DFT-PBEsol gives trigonal Cu2NbAs2 (No. 164) a formation energy per atom of -0.10 eV atom⁻¹. DFT-r2SCAN gives tetragonal AgCr2BiF8 (No. 97) a maximum site-projected spin moment of 3.258 μ_B. SevenNet-0+D3(BJ) (machine-learned potential) predicts that monoclinic LuScTi2O7 (No. 5) has a polycrystalline transverse sound velocity of 2.951 km/s and a ΘD (elastic) of 414.0 K. DFT-PBEsol predicts that monoclinic Ba2SrPbPt2O6 (No. 8) has a lowest optical-branch frequency at the BZ center (negative for an imaginary mode) of 33.66 1/cm. DFT-HSE06 gives rhombohedral BaPdCdGa (No. 160) ([0001] axis strained uniaxially by -1%) an average volume per atom of 26.7 Å³ per atom. DFT-r2SCAN gives monoclinic CsAuClF2 (No. 12) (remark: doubtful) a me* of 6.52 m0. PET-OMat-S (machine-learned potential) gives tetragonal TaPt (No. 129) an average volume per atom of 17.0 Å³ per atom. DFT-PBEsol gives monoclinic YLiS2 (No. 10) (remark: without LO-TO splitting) a top zone-centre optical mode of 396 1/cm. r²SCAN+D3(BJ) gives trigonal Ti2Sn3S7Se3 (No. 156) a lowest optical-branch frequency at the BZ center (negative for an imaginary mode) of 15.00 1/cm. MACE-MPA-0+D3(BJ) (machine-learned potential) gives orthorhombic AlSBr (No. 31) an average volume per atom of 27.0 Å³ per atom. rVV10 gives Na2MoBr6 (R-3) (-1.5% uniaxial strain along [11-20]) an average volume per atom of 28.3 Å³ per atom. HSE06+D3(BJ) predicts that triclinic I8BrCl3 (No. 1) (-0.75% isotropic strain within the (100) plane) has a calculated lowest direct bandgap of 2.404 eV, a strain energy Es of 0.248 meV/atom and a ⟨σ∥⟩ (tension positive) of -0.140 GPa. DFT-HSE06 predicts that trigonal Be3Hg2ZnS6 (No. 156) (-1.2% isotropic strain within the (0001) plane) has a calculated band gap of 0.95 eV. r²SCAN+D3(BJ)-ATM gives trigonal Ga3AlP2As2 (No. 156) a mean electronic dielectric constant ε∞ of 9.489 and a static refractive index n(0) averaged over directions of 3.080. SCAN+rVV10 predicts that rhombohedral PrCrO3 (No. 167) has a N(E) within ~0.2 eV of EF of 1.040 states/eV per atom, a spin polarisation near the Fermi level of 100 % and a maximum site-projected spin moment of 2.752 μ_B. In the lab, PrCrO3 (Pnma) shows an ordered moment of 2.46 μB (for Cr, 4.2 K). optPBE-vdW gives orthorhombic Li4CuAsBrCl (No. 44) (remark: doubtful) a me* of 0.33 m0. DFT-r2SCAN predicts that tetragonal Ca2CdZn2Te5 (No. 119) has a mean electronic dielectric constant ε∞ of 5.989 and a static refractive index n(0) averaged over directions of 2.447. r²SCAN+SOC predicts that MoSi2-type AlAu2 (I4/mmm) has an average volume per atom of 16.3 Å³ per atom. EAM (force field) predicts that hexagonal Ti5Ta (No. 189) (remark: without LO-TO splitting) has a top zone-centre optical mode of 279 1/cm. DFT-r2SCAN gives rhombohedral HfNbC2 (No. 166) (under biaxial strain of +3% in the (11-20) plane, other dimensions fixed) an average Fermi velocity of 6.255 10⁵ m/s, an isotropically averaged Drude plasma energy of 5.663 eV, a (ρλ)_avg over directions of 10.55 10⁻¹⁶ Ω m², a strain energy Es of 42.60 meV/atom and a ⟨σ∥⟩ (tension positive) of 18.05 GPa. r²SCAN-L predicts that hexagonal Hf4AlC2As (No. 187) (fixed Hf4SnC2As cell) has a N(E) within ~0.2 eV of EF of 0.411 states/eV per atom. DFT-HSE06 predicts that rocksalt InAs ([110] axis strained uniaxially by -1.5%) has a calculated band gap of 0.00 eV. Measurements on unstrained InAs (phase not stated) find a band gap of 0.36 eV (300 K, thermal band gap). HSEsol predicts that Rb2VI3F (Immm) has a calculated band gap of 2.59 eV. DFT-PBEsol gives HfTiN (P3m1) a N(E) within ~0.2 eV of EF of 0.989 states/eV per atom, an average Fermi velocity of 2.362 10⁵ m/s, an elastic stiffness constant C11 of 347.9 GPa, an elastic stiffness constant C12 of 58.59 GPa, an elastic stiffness constant C13 of 101.5 GPa and an elastic stiffness constant C33 of 352.4 GPa.